Calculated properties

Sr3ScZn4 (P4/mmm)
functional: DFT-r2SCAN
heat of formation: -0.18 eV atom⁻¹

Sc5Mg2Ni2Au (P4/mbm)
functional: DFT-r2SCAN
heat of formation: -0.40 eV atom⁻¹

Na2UO4 (Pbca)
functional: DFT-r2SCAN
heat of formation: -2.80 eV atom⁻¹
experimental value: Na2UO4 (β): formation enthalpy -450.2 kcal/mol (298 K)

CsRbFe2Cl8 (C2/m)
functional: r2SCAN+U+rVV10
heat of formation: -1.50 eV atom⁻¹

ScRhPtGa (I-4m2)
functional: DFT-r2SCAN
heat of formation: -1.05 eV atom⁻¹

Pt6Cu5Si (Immm)
functional: DFT-r2SCAN
heat of formation: -0.33 eV atom⁻¹

K2NaAlO3 (Cmme)
functional: DFT-r2SCAN
heat of formation: -2.22 eV atom⁻¹

ScBe13 (Fm-3c)
functional: DFT-r2SCAN
heat of formation: -0.17 eV atom⁻¹

LiSrMgAu2 (I-4m2)
functional: DFT-r2SCAN
heat of formation: -0.65 eV atom⁻¹

Ba2InAsS5 (Cmc21)
functional: r2SCAN+rVV10
heat of formation: -1.41 eV atom⁻¹

Mn2FePd8 (C2/m)
functional: DFT-r2SCAN
heat of formation: -0.29 eV atom⁻¹

MgRhZn6 (P6/mmm)
functional: DFT-r2SCAN
heat of formation: -0.18 eV atom⁻¹

Rb2YGaSi4O12 (C2/c)
functional: DFT-r2SCAN
heat of formation: -2.96 eV atom⁻¹

Ce4CuOS6 (P63mc)
functional: DFT-r2SCAN
heat of formation: -2.31 eV atom⁻¹

Cs2PrErSe4 (P2/m)
functional: r2SCAN+rVV10
heat of formation: -2.02 eV atom⁻¹

Ti2MnRh9 (P4/mmm)
functional: DFT-r2SCAN
heat of formation: -0.52 eV atom⁻¹